{"compound": "GaBi₂₅O₃₉", "space_group": "P1", "system": "Sn substituting for Bi, site 1a at 0.25 0.07 0.58", "method": "r2SCAN with HSE06 band edges", "zero-phonon line for electron capture in charge state 0 [eV]": 2.14, "Franck–Condon relaxation energy on electron trapping by the 0 charge state [eV]": 0.76, "⟨ħω⟩ (e⁻ capture, initial q = 0) [meV]": 51, "lower bound on the Huang–Rhys factor S for electron capture in charge state 0": 14.9, "classical ΔE_b for nonradiative electron capture at charge 0 [eV]": 0.63, "PL peak position for radiative electron capture by the 0 charge state [eV]": 1.38}
{"compound": "K₃Ge(OH)S₃·H₂O", "space_group": "P1̄", "system": "Sb substituting for Ge", "method": "r2SCAN with HSE06 band edges", "remark": "further charges may be stable", "ZPL position for hole capture by a center of charge -1 [eV]": 2.30, "E_rel (h⁺ capture at q = -1) [eV]": 1.02, "⟨ħω⟩ (h⁺ capture, initial q = -1) [meV]": 54, "classical barrier ΔE_b for non-radiative hole capture in the -1 charge state [eV]": 0.41, "photoluminescence peak energy for radiative recombination of a valence-band hole with the defect in charge state -1 [eV]": 1.28, "PL FWHM (300 K, hole capture, initial charge -1) [eV]": 0.62}
{"compound": "GaSb (gallium antimonide)", "system": "Ni in an interstitial position", "method": "HSE06", "remark": "further charges may be stable", "zero-phonon line for electron capture in charge state +1 [eV]": 0.58, "Franck–Condon relaxation energy on electron trapping by the +1 charge state [eV]": 0.14, "⟨ħω⟩ (e⁻ capture, initial q = +1) [meV]": 21, "PL peak position for radiative electron capture by the +1 charge state [eV]": 0.44, "FWHM at room temperature of the luminescence from electron capture by a centre of charge +1 [eV]": 0.20}
{"compound": "V₂Bi₄O₁₁", "space_group": "P1̄", "system": "antisite vanadium on the Bi sublattice, site 2i at 0.26 0.09 0.35", "method": "r2SCAN with HSE06 band edges", "remark": "further charges may be stable", "ZPL position for hole capture by a center of charge +1 [eV]": 2.43, "E_rel (h⁺ capture at q = +1) [eV]": 0.79, "⟨ħω⟩ (h⁺ capture, initial q = +1) [meV]": 61, "lower bound to the Huang-Rhys S factor for hole capture at a centre in charge state +1": 12.9, "classical barrier ΔE_b for non-radiative hole capture in the +1 charge state [eV]": 0.84, "photoluminescence peak energy for radiative recombination of a valence-band hole with the defect in charge state +1 [eV]": 1.63}
{"compound": "ordered Hf₀.₇₅Zr₀.₂₅O₂", "space_group": "P1", "system": "Nb substituting for Zr", "method": "r2SCAN with HSE06 band edges", "ZPL position for hole capture by a center of charge 0 [eV]": 3.93}
{"compound": "Ba2InTaO6", "space_group": "Fm-3m", "system": "W on Ta's site", "method": "r2SCAN with HSE06 band edges", "remark": "further charges may be stable", "ZPL position for hole capture by a center of charge 0 [eV]": 4.12, "E_rel (h⁺ capture at q = 0) [eV]": 0.88, "⟨ħω⟩ (h⁺ capture, initial q = 0) [meV]": 83, "lower bound to the Huang-Rhys S factor for hole capture at a centre in charge state 0": 10.5, "classical barrier ΔE_b for non-radiative hole capture in the 0 charge state [eV]": 3.00, "photoluminescence peak energy for radiative recombination of a valence-band hole with the defect in charge state 0 [eV]": 3.24}
{"compound": "ζ-niobium pentoxide", "system": "Nb vacancy", "method": "r2SCAN with HSE06 band edges", "zero-phonon line for electron capture in charge state +2 [eV]": 2.52, "Franck–Condon relaxation energy on electron trapping by the +2 charge state [eV]": 1.22, "⟨ħω⟩ (e⁻ capture, initial q = +2) [meV]": 64, "lower bound on the Huang–Rhys factor S for electron capture in charge state +2": 19.0, "classical ΔE_b for nonradiative electron capture at charge +2 [eV]": 0.35, "PL peak position for radiative electron capture by the +2 charge state [eV]": 1.30}
{"compound": "beta-tungsten trioxide", "space_group": "Pbcn", "system": "W vacancy", "method": "r2SCAN with HSE06 band edges", "remark": "further charges may be stable", "ZPL position for hole capture by a center of charge +1 [eV]": 1.50}